First-principles data

## MgZn3O4 (Amm2, #38)
PBEsol results
lowest zone-center optical phonon frequency (negative if imaginary): 51.40 cm^-1

## HfTiS4 (P2/m), +2.25% shear strain between [010] and [001]
PBE+D3(BJ) results
lowest zone-center optical phonon frequency (negative if imaginary): -80.42 cm^-1

## Fe2Pt3Ni3 (P4mm, #99)
PET-OMat-S (machine-learned potential) results
lowest zone-center optical phonon frequency (negative if imaginary): 94.78 cm^-1

## Ge3Si (P63mc), -2.4% biaxial strain in the (0001) plane, other dimensions held
GFN1-xTB (tight binding) results
lowest zone-center optical phonon frequency (negative if imaginary): 40.37 cm^-1